Simulation summary

1. an O vacancy in amorphous InGaZnO4 of low density (5.53 g/cm³), mean over sites, Fermi level at the conduction band minimum, against ½O2: HSE06 (remark: a learned potential made the glass; not checked against measurements) defect formation energy, q = +2 3.55 eV
2. atomic O adsorbed on Ru(0001) precovered with 2.0 tmm per nm², 1.02 nm² cell, tmm: trimethylenemethane: r2SCAN+rVV10//rev-vdW-DF2 (remark: the same calculation in rev-vdW-DF2 missed its lab check on clean surfaces) E_f (vs. H₂O(g), H₂(g)) -0.62 eV, change in E_ads with respect to the pristine surface (positive = less strongly bound) 0.10 eV
3. CH2C adsorbed on Rh(211): rev-vdW-DF2 (remark: this method missed its lab check) E_f (vs. CH₄(g), H₂(g)) 1.44 eV
4. SiF adsorbed on Si-terminated Mo3Si(110): optB88-vdW//rev-vdW-DF2 (remark: the same calculation in rev-vdW-DF2 missed its lab check) formation energy (gas-phase references: HF, SiH₄, H₂) -1.63 eV
5. Ti(NH₂)(HI)I₃ on the mixed nitrogen/titanium-terminated TiN (100) surface: rev-vdW-DF2 (remark: this method missed its lab check; a pose with a barely broken bond is lower; some starts fell apart, so it may be short-lived) reaction energy to form it from solid titanium and gaseous HI, NH₃ and H₂ -6.94 eV
6. N on O's site in amorphous In-Ga-Zn oxide (In:Ga:Zn = 5:1:3), at an O site originally bonded to Zn at 2.10 Å, In at 2.10 Å, In at 2.12 Å, In at 2.33 Å, Fermi level at the conduction band minimum, against ½N2 and ½O2: HSE06 (relaxed in HSE06) (remark: a learned potential made the glass; not checked against measurements, and a related check on crystals missed; one site in one model) defect formation energy, q = +1 5.98 eV, defect formation energy, q = 0 5.02 eV, defect formation energy, q = -1 4.03 eV
7. an interstitial O2 molecule in amorphous In-Ga-Zn oxide (In:Ga:Zn = 1:4:1), at a site beside a void where it rests at charge 0 as a triplet O2 molecule, with O bonded to no metal, and O bonded to In at 2.62 Å, Fermi level at the conduction band minimum, against O2 gas: DD-PBE0 (remark: a learned potential made the glass; not checked against measurements, and a related check on crystals missed; without dispersion; one site in one model; includes a lasting rearrangement of the glass) defect formation energy, q = 0 1.71 eV
8. CH₂CN adsorbed at the (011) face of IrSi with Si termination (axis convention b < a < c): optB88-vdW//rev-vdW-DF2 (remark: the same calculation in rev-vdW-DF2 missed its lab check) formation energy (gas-phase references: CH₄, NH₃, H₂) 2.51 eV
9. nitrogen incorporated in place of oxygen in an amorphous oxide of In, Ga and Zn in the atomic ratio 2:3:1, O site originally coordinated by two Ga (1.94, 2.06 Å) and two In (2.23, 2.37 Å), Fermi level at the CBM, relative to ½N₂ and ½O₂: HISS (remark: a learned potential made the glass; not checked against measurements, and a related check on crystals missed; a single hole may be bound too weakly; one site in one model) defect formation energy, q = 0 4.83 eV
10. one excess H2O in molecular or dissociated (2 OH) form in a-InGaZnO (In/Ga/Zn = 2/1/2), at a site beside a void where it rests at charge 0 as two hydroxyls, with O bonded to Zn at 1.90 Å, In at 2.18 Å, and O bonded to Zn at 2.06 Å, Zn at 2.16 Å, Zn at 2.22 Å, Fermi level at the conduction band minimum, against water vapour: DD-PBE0 (remark: a learned potential made the glass; not checked against measurements, and a related check on crystals missed; without dispersion; one site in one model; includes a lasting rearrangement of the glass) defect formation energy, q = 0 -0.52 eV
11. Al(N(CH3)2)(Me-amd) adsorbed on Al-terminated θ-CuAl2(001), Me-amd: N,N'-dimethylacetamidinate: RPBE//rev-vdW-DF2 (remark: the same calculation in rev-vdW-DF2 missed its lab check) reaction energy to form it from solid aluminum and gaseous CH₄, NH₃ and H₂ 6.71 eV
12. O_i defect in amorphous In-Ga oxide, cation ratio In:Ga = 1:2, at a site where it rests at charge 0 as a peroxide ion, with O bonded to Ga at 1.90 Å, Ga at 1.97 Å, and O bonded to In at 2.15 Å, In at 2.26 Å, Fermi level at the conduction band minimum, against ½O2: DD-PBE0 (remark: a learned potential made the glass; not checked against measurements, and a related check on crystals missed; a single hole may be bound too weakly; one site in one model) defect formation energy, q = -1 -0.17 eV